- AlAs3Ga2 (R3), germanium at the aluminum position (Ge_Al) (site 1 of 2), site fraction 1/8: MACE-MPA-0 (machine-learned potential) substitutional energy 1.08 eV
- A15 Mo3Sn, iridium at the tin position (Ir_Sn), site fraction 1/8: vdW-DF3-opt1 (remark: doubtful: it includes the strain energy of another functional's geometry) substitutional energy -0.43 eV
- Sb2Se2Te (R3m), phosphorus at the antimony position (P_Sb) (next to 3 Se and 3 Te), site fraction 1/14: SCAN (remark: doubtful: it includes the strain energy of another functional's geometry) substitutional energy 0.77 eV
- CuIn (P6_3/mmc), cadmium at the indium position (Cd_In), site fraction 1/12: HSE06 (remark: doubtful) substitutional energy -0.06 eV
- La2Pt4PdGa3 (C222), Zn substituting for Ga (8-fold site), 1 in 9: r2SCAN substitutional energy 0.18 eV
- Se4Ti5 (I4/m), lead at the titanium position (Pb_Ti) (7-fold site), site fraction 1/15: PBEsol substitutional energy 3.71 eV
- CdO6Sc2Sn (R3), titanium at the scandium position (Ti_Sc) (site 2 of 2), site fraction 1/8: HSE06 (remark: doubtful: it includes the strain energy of another functional's geometry) substitutional energy 1.91 eV
- ordered CoAs0.25Sb0.75 (Pmm2), bismuth at the arsenic position (Bi_As), site fraction 1/4: BEEF-vdW (remark: doubtful: it includes the strain energy of another functional's geometry) substitutional energy 0.82 eV
- inverse Heusler CoFe2Ge, gallium at the cobalt position (Ga_Co), site fraction 1/8: r2SCAN (remark: doubtful: it includes the strain energy of another functional's geometry) substitutional energy 1.17 eV
- bcc vanadium, substitutional silver dopant (Ag_V), site fraction 1/54: SOGGA (remark: doubtful: it includes the strain energy of another functional's geometry) substitutional energy 0.52 eV
- Li2NiCuO4 (P2/m), Pt substituting for Ni, 1 in 4: LDA (remark: doubtful: it includes the strain energy of another functional's geometry) substitutional energy 0.80 eV
- Se2Te4W3 (P3m1), arsenic at the selenium position (As_Se) (site 2 of 2), site fraction 1/8: r2SCAN (remark: doubtful: it includes the strain energy of another functional's geometry) substitutional energy 1.36 eV
- rhombohedral antimony telluride (R-3m), gallium at the antimony position (Ga_Sb), site fraction 1/14: HSE06+D3(BJ) substitutional energy -0.21 eV
- Cl6ISe6W (P-1), phosphorus at the selenium position (P_Se) (site 3 of 3), site fraction 1/12: PET-MAD-S 1.6 (machine-learned potential) (remark: doubtful: it includes the strain energy of another functional's geometry) substitutional energy 0.61 eV
- Pb7S2Se3Te2 (P-1), O substituting for Se (site 1 of 2), 1 in 6: r2SCAN substitutional energy -0.30 eV
- L21 Ag2HoIn, magnesium at the indium position (Mg_In), site fraction 1/8: PBEsol substitutional energy 0.23 eV